DFT results

Si-terminated C49-TiSi$_2$(021) slab (cell edges a < c < b) with adsorbed CH$_3$ by RPBE//rev-vdW-DF2 (remark: the same calculation in rev-vdW-DF2 missed its lab check) => adsorption energy ΔE$_{ads}$ (exothermic negative) -2.16 eV, formation energy relative to CH$_4$(g) and H$_2$(g) 0.21 eV